Computed values

Compound & Space group & Case & Functional & Remark & Result \\
\hline
Ta & Im-3m, cubic & W on Ta's site at the ⟨100⟩ edge dislocation, Burgers vector ⟨100⟩, line along ⟨011⟩, glide plane (011), one defect per 9.3 Å of line & DFT-PBEsol & the same calculation in r2SCAN missed its lab check & Eb to the dislocation, positive if attractive 0.13 eV \\
interstitial Zr in amorphous HfO2 & - & mean over cells' lowest sites & PBEsol on r2SCAN geometries & not checked against measurements; a learned potential made the glass; charge or spin leaves the guest in some cells; this method may prefer other sites & E(4+/3+) - E_VBM 2.92 eV; E(+/0) - E_VBM 3.41 eV \\
amorphous In-Zn oxide (In:Zn = 5:1) & - & O atom (bonded to 3 In and 1 Zn; 3.33 Å from the defect) at an O vacancy (charge +2; the missing O was bonded to 4 In; nearest metals In at 2.0 Å, In at 2.5 Å, In at 2.9 Å, In at 3.0 Å and Zn at 3.2 Å) & DFT-r2SCAN & such values missed their lab check; a learned potential made the glass; includes a lasting rearrangement of the glass; the sign means little, as η is near 1 & oxygen-17 quadrupolar coupling C_Q 1.52 MHz; ηQ 1 \\
amorphous indium gallium oxide with an atomic In:Ga ratio of 1:2 & - & O atom (bonded to 2 In and 1 Ga at 1.85 to 2.20 Å), defect-free, quenched sample 7 & DFT-r2SCAN & such values missed their lab check; a learned potential made the glass & oxygen-17 quadrupolar coupling C_Q 4.66 MHz; ηQ 0.22 \\
vacancy of O at the head-to-tail 90° domain wall on (011) in polar orthorhombic (Pca21) Hf0.5Zr0.5O2 & - & a twin that exchanges b and c, by the operation (a,c,b), cations ordered in planes that alternate along a, charge 0, defect at (0.25, 0.75, 0.75) of the non-polar parent's cell, 3-fold O site, one defect per 75 Å² of wall, wall moving with oxygen staying in its cation tetrahedron & HSE06 on r2SCAN+rVV10 geometries & not checked against measurements; the wall slides freely from some places & highest overall energy barrier for domain-wall motion past the defect in the easier direction 0.291 eV; maximum cumulative energy rise as the domain wall passes the defect, harder direction 0.294 eV \\
β-Si3N4(10-10) functionalized with NH2 at 4.5/nm² and NH at 4.5/nm² & - & band of the symmetric N-H stretch of hydrogen-bonded NH2 bonded to Si (4 modes per cell) at the reacting site before the step N-H* + Hf(NMe2)4 → N-Hf(NMe2)3* + HNMe2, 1.3 nm² cell & r2SCAN+rVV10 & not checked against measurements & IR band intensity per simulation cell (electric field along the surface normal) 10 km/mol \\
reaction Zr(MeCp)* + H* → Zr* + MeCpH* on Si-terminated ZrSi2(021) (axes c < a < b) & - & MeCpH: 1-methylcyclopentadiene & optB88-vdW//rev-vdW-DF2 & the same calculation in rev-vdW-DF2 missed its lab check; the path's real top is probably higher; only an estimate, as no saddle converged & Ea relative to separately adsorbed reactants 3.00 eV \\
perovskite SrZrO3 supercell of 8 formula units with 1 Sr vacancy and 1 O vacancy & - & lowest arrangement found, stress-free, space group Pm, pseudocubic axes a ≤ b ≤ c & r2SCAN+rVV10 & this method missed its lab check & soft-mode frequency along the a axis 221 cm⁻¹; frequency of the b-polarised soft phonon 223 cm⁻¹; soft-mode frequency (E ∥ c) 216 cm⁻¹; ratio of the soft-mode dielectric strength to the ionic permittivity along a 0.11; fractional soft-mode contribution to ε_ion along b 0.14; soft-mode fraction of the ionic dielectric constant along c 0.24 \\
Ta2N & P-31m, trigonal & Ga_N, the lowest of the inequivalent sites, rich limits set by the pure elements or spontaneous vacancies, ignoring other compounds & PBEsol on r2SCAN geometries & not checked against measurements & Ga impurity formation energy in the Ta-rich limit, referenced to bulk Ga 3.50 eV; Ga impurity formation energy in the N-rich limit, referenced to bulk Ga 6.67 eV \\
thermal Mo ALD on Mo(321) with [MoO2(acac)2] as precursor and B2H6 as co-reactant & - & doses: 10 Pa for 2 s then 100 Pa for 10 s, with 5 s purges, acac: acetylacetonate & a mean-field microkinetic model on optB88-vdW//rev-vdW-DF2 (worse than guessing on published processes) & this model missed its lab check; every site acts as a step edge in the model; the precursor already loosens a ligand as it lands; the model has no sink for the precursor's carbon, so any that stays limits growth; saturation is unsure, as dense layers rebuild the surface; no growth of Mo, with solid B favoured; that may be false, as this functional puts deposition too far uphill & net per-cycle Mo growth at 200 °C 0.00 atoms/nm²; net per-cycle Mo growth at 300 °C 0.00 atoms/nm²; net per-cycle Mo growth at 400 °C 0.00 atoms/nm² \\
an N vacancy with added 2 F near the interface of HfO2 on GaN(0001) & - & 1.5 Å into the GaN from interface 1, the Ga face, (0001), of GaN against HfO2 & DFT-HSE06 & one site in one model & total spin magnetic moment (q = -1) 0.00 Bohr magnetons \\
BAs & F-43m, cubic & under a constant hydrostatic pressure of 8 GPa, in tension along [100], other stresses relaxed, stress and strain counted from the hydrostatic state & DFT-r2SCAN & - & transverse strain perpendicular to the loading direction and to [010] at 1% tensile strain -0.2 %; transverse strain perpendicular to the loading direction and to [010] at 2.5% tensile strain -0.5 %; transverse strain perpendicular to the loading direction and to [010] at 5% tensile strain -0.9 %; transverse strain perpendicular to the loading direction and to [010] at 7.5% tensile strain -1.3 %; transverse strain perpendicular to the loading direction and to [010] at 10% tensile strain -1.6 %; transverse strain perpendicular to the loading direction and to [010] at 12.5% tensile strain -1.8 % \\
initially bare W(110) after adding 14.2 O per nm² & - & one impact of a neutral 15 eV Ar atom, incident along the normal, aimed at a point 0.1 Å from the middle of the widest gap between the top atoms, on a line that passes 1.47 Å from O 1.2 Å above the top and 1.59 Å from O 1.2 Å above the top, slab at 0 K, depths below the host's highest atom, negative above it & r2SCAN molecular dynamics & one trajectory, not a mean & potential energy gain after 64.3 fs 7.50 eV; potential energy gain after 77 fs 6.08 eV; potential energy gain after 88.8 fs 5.55 eV; potential energy gain after 100.6 fs 4.31 eV; potential energy gain after 112.3 fs 5.43 eV; potential energy gain after 152.7 fs 4.06 eV \\
CH3NC(CH3)NC adsorbed on Co(0001) & - & - & rev-vdW-DF2 & - & shortest C–Co bond length between adsorbate and surface 1.90 Å; shortest N–Co bond length between adsorbate and surface 1.97 Å; d_max(C-N) within the adsorbate 1.47 Å; C-C bond length of the adsorbed species 1.50 Å \\
amorphous In-Ga-Zn-O (In:Ga:Zn = 1:3:2) & - & O atom (bonded to 1 In and 2 Ga; 3.03 Å from the defect) at an O vacancy with one H 2.5 Å away (charge -1; as H on metal; the missing O was bonded to 2 In, 1 Ga and 1 Zn; the metals nearest to the vacant site are In at 1.8 Å, In at 1.9 Å, Ga at 2.3 Å, Zn at 2.5 Å and Zn at 3.7 Å) & DFT-r2SCAN & not checked against measurements; a learned potential made the glass; metals trap two of the electrons, and in HSE06 such forms are almost never as stable as charge +1; without the cell's charged background, about 0.2 eV higher per unit of positive charge; with the core hole its sign may differ & initial-state O 1s core-level shift (CLS) from the mean O binding energy in the defect-free film 0.39 eV; O 1s binding energy shift without final-state effects, relative to the same atom in the absence of the defect -0.23 eV \\
Al2O3/Al0.25Ga0.75N(0001) interface with a nearby aluminum vacancy & - & 0.8 Å into the Al0.25Ga0.75N from interface 1, the Ga face, (0001), of Al0.25Ga0.75N against Al2O3, at a site bonded to 3 N + 1 O & DFT-HSE06 & one site in one model & total spin magnetic moment (q = +1) 2 Bohr magnetons; d(N–N), shortest across the vacancy in the +1 charge state 1.27 Å; largest Hirshfeld-projected spin on any one atom, an N atom, charge state +1 0.99 Bohr magnetons \\